Crystal & Space group & Case & Method & Magnetization M [Bohr magnetons per atom] \\
\hline
Ga$_{2}$Mn$_{3}$O$_{8}$V & #12 & - & r2SCAN & 0.26 \\
Ti2Pd5Cu & I4/mmm & on the lattice of Mn2Pd5Cu & PBEsol & 0.11 \\